Simulation summary

1. BiFeO$_{2}$S in P4mm, no. 99, neutral antisite Fe on the Bi sublattice ($\mathrm{Fe_{Bi}}$), 30-atom host supercell: PBE mean outward displacement of first-shell atoms from the defect site -0.058 Å, largest displacement of a host atom 0.152 Å
2. Ge$_{2}$Sn in P3m1, no. 156, Ge-site In ($\mathrm{In_{Ge}}$) (next to 4 Ge), on 1 of 16 sublattice sites: r2SCAN DOS near E$_{F}$ (about ±0.4 eV) 0.135 states/eV per atom
3. Ga5AlP2As4 in R3, neutral As vacancy (next to 1 Al and 3 Ga), 24-atom cell, from the pure elements: PBE+D3 (remark: doubtful: it includes the strain energy of another functional's geometry) E$_{f}$ 3.04 eV
4. AlAs$_{4}$Ga$_{3}$ in Pm$\bar{3}$m, no. 221, Al-site Hg ($\mathrm{Hg_{Al}}$), on 1 of 4 sublattice sites: LDA (remark: doubtful: it includes the strain energy of another functional's geometry) ΔE$_{sub}$ 1.00 eV
5. IrPd₂NiGe₂ in P-4m2, No. 115, (001) surface plane, film 6.4 angstroms in thickness: PBE theoretical energy gap 0.00 eV
6. SnGe15 in P3m1, neutral Ge vacancy (site 4 of 15), 48-atom cell, Sn-rich: PBEsol E$_{f}$ 2.24 eV
7. C$_{2}$HfTi in P4/mmm, no. 123, (110) face, 6.7 Å slab: PBEsol surface energy per unit area 1.87 J/m²
8. Al3N2As in Imm2, neutral As vacancy, 30-atom cell: r²SCAN+SOC DOS near E$_{F}$ (about ±0.4 eV) 0.100 states/eV per atom
9. rock-salt CaTe in Fm-3m, neutral Te vacancy, 32-atom cell, Te-rich: PBE E$_{f}$ 4.02 eV
10. GeSi$_{3}$Ti$_{2}$ in C2, no. 5: PBEsol average volume per atom 14.3 Å³ per atom
11. Al$_{2}$AsSb in P$\bar{4}$m2, no. 115, As-site Se ($\mathrm{Se_{As}}$), on 1 of 8 sublattice sites: PBEsol theoretical largest gap near E$_{F}$ 0.550 eV, theoretical ε(lowest unoccupied) − ε(highest occupied) 0.000 eV
12. Al$_{2}$As$_{5}$BIn$_{2}$ in Cm, no. 8: LDA electron effective mass 0.11 mₑ
13. K4Ta2Sb2O11N in P4mm, middle pair: PBEsol (remark: doubtful) pair association energy (negative favors association) -0.336 eV
14. CNTi$_{2}$ in P4/mmm, no. 123, neutral missing N atom ($\mathrm{v_{N}}$), relative to the pure elements, supercell of 32 atoms: PET-MAD-S 1.6 (machine-learned potential) E$_{f}$ 2.93 eV
15. AlCdInO$_{4}$ in Cm, no. 8, neutral missing In atom ($\mathrm{v_{In}}$), biaxial ε$_{∥}$ = -1.6%, (11$\bar{2}$0) plane in the ordered lattice's basis, cell size 28 atoms, μ$_{i}$ at pure-element values: PBEsol+D3(BJ) (remark: doubtful: it includes the strain energy of another functional's geometry) E$_{f}$ 9.17 eV
16. LiNO₃ in R3̄c, no. 167, neutral nitrogen-on-lithium antisite defect (N_Li), cell size N_atoms = 40: PBEsol (remark: doubtful) largest local magnetic moment (spin contribution) 1.345 μ_B
17. tetragonal FeTe in P4/nmm, sheet, 4 layers: r2SCAN net spin moment 1.22 Bohr magnetons per atom
18. AlO$_{3}$Sc in R3c, no. 161, (11$\bar{2}$0) face, 5.1 Å slab: PBEsol mean nearest-neighbor separation 1.877 Å, vertical distance between the film's topmost and bottommost nuclei 4.153 Å, minimum nearest-neighbour distance 1.785 Å
19. Co$_{2}$HfSi$_{2}$W in Pmc2$_{1}$, no. 26: PET-OMat-S (machine-learned potential) heat of formation -0.64 eV per atom
20. CoNi3Si8 in Pm-3m: PBE DOS near E$_{F}$ (about ±0.4 eV) 0.215 states/eV per atom
21. O$_{4}$SiSn in I$\bar{4}$, no. 82, O-site F ($\mathrm{F_{O}}$), 12.5% F doping: PBE (remark: doubtful) total magnetic moment per cell 0.000 μ_B, largest local magnetic moment (spin contribution) 0.000 μ_B
22. GeO$_{4}$Zr, (001)-oriented slab, ~10 Å thick, outermost O replaced by Se: PBEsol theoretical energy gap 0.30 eV
23. As$_{4}$Mo$_{5}$ in I4/m, no. 87: r2SCAN DOS near E$_{F}$ (about ±0.4 eV) 0.444 states/eV per atom
24. ε-Cu3Sn in Pmmn: PBE DOS near E$_{F}$ (about ±0.2 eV) 0.266 states/eV per atom